crystal; symmetry; system; theory; work function [eV]
V7Te10; C2/m; (60-1) surface; r2SCAN+rVV10; 4.94
Nb4N5; I4/m, #87; (310) facet; DFT-PBEsol; 3.48